Q: What does r2SCAN give for a Ti5Si3/CdS(0001) Schottky junction?
A: The interface energy is -0.374 J/m^2.

Task: estimate the r2SCAN+rVV10 with HSE06 band edges result for tetragonal Ba2OTe(001) contacted by C15 LuIr2(100) (remark: this method failed a lab check: a barrier's change between two metals on one substrate).
Answer: n-type Schottky barrier 0.471 eV and p-type Schottky barrier 1.94 eV

Q: What does r2SCAN+rVV10 give for ZrB (R-3m)?
A: The Wad on Mg(0001) (r²SCAN+rVV10) is 2.67 J/m^2, the interfacial energy γ with the magnesium (0001) surface calculated using r2SCAN+rVV10 is 0.02 J/m^2 and the adhesion-to-cohesion ratio for contact with magnesium (0001) at the r²SCAN-rVV10 level is 1.882.

Q: What does r2SCAN+rVV10 give for monoclinic Nb6C5(11-1)/orthorhombic BaGeO3(001), coincidence cell 2 (remark: this method failed a lab check: work of separation)?
A: The work of separation (WoS) is 1.05 J/m^2.